DFT results

compound & space group & case & theory & remark & result \\
\hline
Ti3V2Ge3 & P63/mcm & (11-22) surface & r2SCAN meta-GGA & - & surface energy 2.04 J/m2 \\
InMg$_{2}$Rh$_{3}$(11$\bar{2}$0) slab & P$\bar{3}$m1 & sites: 2 & the study of adsorption in the RPA (on RPBE's orbitals and structures) & - & energy of CO on one atom less that at its best other site, in the RPA -0.19 eV \\
AsBiMnO$_{5}$(1$\bar{1}$0) slab & P$\bar{1}$ & - & r2SCAN+U & - & surface energy 0.61 J/m2 \\
AsGd$_{12}$Nb$_{3}$O$_{28}$ & C2/m & - & HSE06 hybrid DFT & - & theoretical band gap with spin-orbit coupling 4.45 eV \\
La16TcO16Se3S8 & Cm & - & r2SCAN meta-GGA & - & volume 20.9 Å³/atom \\
Na2AgGdBr6 & C2 & - & r2SCAN+rVV10 & the magnetic order is undecided & largest atomic moment 6.97 μB; magnetisation 0.28 T; lead of parallel spins over the best other order 0.0 meV per magnetic atom \\
Al$_{3}$C$_{8}$V$_{12}$ & P6$_{3}$/mcm & dilute solid solution of chlorine & r2SCAN meta-GGA & - & heat of solution of Cl on C's site 2.32 eV; heat of solution of Cl on C's site at saturation 4.79 eV; change of volume by one atom of Cl on C's site 10.4 Å³ \\
Mo$_{3}$Nb$_{4}$W$_{2}$ & P$\bar{3}$m1 & - & r2SCAN meta-GGA & - & elongation of the equilibrium shape 1.02; flatness of the equilibrium shape 1; mean surface energy of the equilibrium shape 2.98 J/m²; formation energy of a 5 nm particle 0.297 eV per atom; sphericity of the equilibrium shape 0.96 \\
HfMn$_{2}$ & P6$_{3}$/mmc & - & r2SCAN meta-GGA & - & largest atomic moment 3.13 μB; magnetisation 0.00 T; size of the spin polarisation at Fermi level 0.00 %; lead of parallel spins over the best other order -143 meV per magnetic atom \\
HP-bismuth(III) oxide & P31c & - & r2SCAN meta-GGA & - & magnetic moment 0.00 μB/atom \\
Pt$_{7}$Sc$_{3}$Si$_{4}$(111) slab & C2/m & - & r2SCAN meta-GGA & - & surface energy 1.50 J/m2 \\
AuNTi$_{3}$ & Pm$\bar{3}$m & - & DFT (PBEsol) & the magnetic order is undecided & magnetic moment 0.10 μB/atom \\
LaO$_{12}$Y$_{7}$ & C2/c & - & r2SCAN+rVV10 & - & elongation of the equilibrium shape 1; flatness of the equilibrium shape 1; share of the equilibrium shape on its main form of face 48 %; mean surface energy of the equilibrium shape 1.17 J/m²; formation energy of a 5 nm particle -3.728 eV per atom; sphericity of the equilibrium shape 0.852 \\
Ag$_{3}$Ga$_{2}$InSe$_{6}$ & I$\bar{4}$ & - & HSE06+D3 & - & magnetic moment 0.00 μB/atom \\
CuNaTe$_{2}$ & P4/nmm & - & r2SCAN+rVV10 & - & formation energy -0.44 eV/atom \\
N$_{2}$TaZr$_{3}$ & Cmcm & neutral N vacancy & r2SCAN with the RPA's correction & - & energy of a vacancy of N with the RPA's correction 3.44 eV \\
Ba$_{2}$BiNbO$_{6}$ & R$\bar{3}$ & - & r2SCAN meta-GGA & with spin-orbit coupling & energy above competing phases 35 meV/atom \\
Au$_{2}$GaMg(10$\bar{1}$0) slab & P6$_{3}$/mmc & - & r2SCAN+rVV10 & - & surface energy 1.32 J/m2 \\
Zr4O & R-3 & - & r2SCAN meta-GGA & - & elongation of the equilibrium shape 1.03; flatness of the equilibrium shape 1; share of the equilibrium shape on its main form of face 32 %; mean surface energy of the equilibrium shape 1.85 J/m²; formation energy of a 5 nm particle -0.941 eV per atom; sphericity of the equilibrium shape 0.95 \\
Bi$_{2}$Sr & C2/m & - & r2SCAN+rVV10 & - & shear modulus 14 GPa; Young's modulus 37 GPa \\
Ta$_{2}$B (ditantalum boride) & I4/m & (001) slab & r2SCAN meta-GGA & - & work function 5.16 eV \\
yttrium ruthenate pyrochlore & - & double counting: following, kelvin: 600 & r2SCAN+DMFT at 600 K, paramagnetic & - & paramagnet's gap by DMFT 0.0 eV; paramagnet's largest lasting local moment along one axis by DMFT 1.62 μB; largest instantaneous local moment along one axis by DMFT 2.03 μB \\
AsCaP$_{2}$ & P$\bar{1}$ & - & r2SCAN meta-GGA & - & formation energy -0.69 eV/atom \\
Pd$_{2}$SrZn$_{3}$ & P6/mmm & - & MS2 & - & density 7.66 g/cm³; states at Fermi level 0.43 per eV per atom \\